First-principles data

Formula  Space group  Method  Result
CsKCo2Br6  C2/c  r²SCAN+U+rVV10  magnetization M 0.00 μ_B/atom
VRu3  Pmm2  r2SCAN meta-GGA  imaginary part of the interband dielectric function at 0.5 eV 173; imaginary part of the interband dielectric function at 0.75 eV 117; imaginary part of the interband dielectric function at 1 eV 78; imaginary part of the interband dielectric function at 1.25 eV 56; imaginary part of the interband dielectric function at 1.5 eV 48; imaginary part of the interband dielectric function at 2 eV 47
PrNi5  P6/mmm  r2SCAN meta-GGA  small-sphere absorption in water over the 400–700 nm range 16 μm²/μm³; small-sphere absorption in water over the 700–1350 nm range 4.0 μm²/μm³
NiPd6In  P4/mmm  r2SCAN meta-GGA  plasma frequency ω_p 4.72 eV; √⟨v_F²⟩ 3.57 ×10⁵ m/s; electrical resistivity times electron MFP 10.2 ×10⁻¹⁶ Ω m²; minimum unscreened plasma frequency 4.46 eV; maximum Drude plasma frequency 4.84 eV; resistivity scaling figure of merit ρλ for the best axis 9.62 ×10⁻¹⁶ Ω m²
MgRu4Sn6  I-42m  r2SCAN meta-GGA  electronic density of states at the Fermi level N(E_F) 0.48 per eV per atom
GaAlBi2  I-42d  r²SCAN+rVV10  volume per atom 31.7 Å³ per atom
Cs4PuS4  I-42m  r²SCAN+rVV10  minimum plutonium–sulfur bond distance d_min 2.55 Å; minimum cesium–sulfur bond distance d_min 3.49 Å
La2NiTiS5  Cmc2_1  r2SCAN meta-GGA  spin polarization P at the Fermi energy -10 %
zeta-CoZn13  -  r2SCAN meta-GGA  orbital-resolved DOS at E_F for Co 3d (eV⁻¹ per Co atom) 0.52; orbital-resolved DOS at E_F for Zn 3d (eV⁻¹ per Zn atom) 0.004
ScNbCoRu  P4mm  r2SCAN meta-GGA  minimum niobium–cobalt bond distance d_min 2.66 Å; minimum niobium–ruthenium bond distance d_min 2.68 Å; minimum scandium–cobalt bond distance d_min 2.77 Å
Ca3Ag3Al8  Immm  r2SCAN meta-GGA  second-order elastic constant C44 49.4 GPa; second-order elastic constant C55 48.1 GPa; second-order elastic constant C66 58.6 GPa
BaAcNpN4  I4mm  r2SCAN meta-GGA  minimum neptunium–nitrogen bond distance d_min 2.01 Å; minimum barium–nitrogen bond distance d_min 2.68 Å; minimum actinium–nitrogen bond distance d_min 2.70 Å
Ti3Mo2In  P4/mmm  r2SCAN meta-GGA  formation energy per atom -0.20 eV atom⁻¹
Rb3Na2PuF9  P-3m1  r²SCAN+U  magnitude of the spin contribution to the plutonium magnetic moment in the presence of SOC 3.34 μ_B; net spin magnetisation including spin-orbit coupling 3.84 μB per formula unit
Rb3Sb2Br9  P-3m1  r²SCAN+rVV10  band gap pressure coefficient -115 meV/GPa; calculated dE_g/d ln V 1.88 eV; calculated rate of change of the minimum vertical gap with the natural logarithm of volume 1.88 eV; modulus of hydrostatic compression 16.4 GPa
AuSb3S  P2_1/m  HSE06 hybrid DFT  calculated E_g (with SOC) 0.00 eV
NbMoPd4  Pmmm  r2SCAN meta-GGA  worst-axis resistivity scaling figure of merit ρ_0 × λ 18.7 ×10⁻¹⁶ Ω m²
LiAgPuO4  Imma  r²SCAN+U  μ_0M_s 0.24 T
Y2Cu4Ga3Sn  P-4m2  r2SCAN meta-GGA  shear modulus G 42.3 GPa; E 111 GPa; Poisson's coefficient ν 0.32; density 7.17 g/cc; modulus of hydrostatic compression 100 GPa; universal anisotropy factor A_U 0.25
La5PtAg2  Pbam  r2SCAN meta-GGA  avg. Bader vol. (La) 27.0 Å3; avg. Bader vol. (Pt) 36.4 Å3; avg. Bader vol. (Ag) 34.5 Å3
Cs6SI2Cl2  C2/m  r²SCAN+rVV10  avg. Bader vol. (Cs) 41.4 Å3; avg. Bader vol. (S) 45.7 Å3; avg. Bader vol. (I) 63.0 Å3; avg. Bader vol. (Cl) 39.9 Å3
YZn3Ga2  Immm  r2SCAN meta-GGA  small-sphere absorption in water over the 400–700 nm range 9.3 μm²/μm³; small-sphere absorption in water over the 700–1350 nm range 3.1 μm²/μm³
CuCd(AsO4)(OH)  Pnma  r2SCAN meta-GGA  hole effective mass along the c axis 3.4 mₑ; hole mass along the a-axis 4.1 mₑ; effective hole mass parallel to b 8.2 mₑ
La8Zn2Si  C2/m  r2SCAN meta-GGA  electronic density of states at the Fermi level N(E_F) 0.97 per eV per atom
Ni5RhCu2  Immm  r2SCAN meta-GGA  worst-axis resistivity scaling figure of merit ρ_0 × λ 7.78 ×10⁻¹⁶ Ω m²; spin polarization of the current 22 %
Sr2ScInSe5  Cmc21  r²SCAN+rVV10  magnitude of the In quadrupole coupling constant 229 MHz; highest nuclear quadrupole resonance frequency of indium 36.2 MHz
CrNi7  P4/mmm  r2SCAN meta-GGA  electronic density of states at the Fermi level N(E_F) 1.34 per eV per atom
YScAuZn  F-43m  r2SCAN meta-GGA  reflectance (λ = 450 nm) 33 %; reflectance (λ = 550 nm) 37 %; reflectance (λ = 633 nm) 46 %; reflectance (λ = 650 nm) 48 %
InZrF5  P2_1/c  r²SCAN shifted to the HSE06 gap  static index of refraction (electronic only) 1.81; electronic dielectric constant 3.26; refractive index n (λ = 589 nm) 1.86; long-wavelength birefringence 0.050; birefringence at 589 nm 0.079; constringence 19
Rh2CrGa  P4/mmm  r2SCAN meta-GGA  average Bader charge of Rh -0.75 e; average Bader charge of Cr 0.95 e; average Bader charge of Ga 0.55 e
C4H6N4O2  Cmcm  r²SCAN+rVV10  formation energy relative to the convex hull 77 meV atom⁻¹; cohesion energy 4.79 eV atom⁻¹; density 1.73 g/cc
UMoO5  C2/c  r²SCAN+U  formation energy relative to the convex hull 90 meV atom⁻¹; density 7.19 g/cc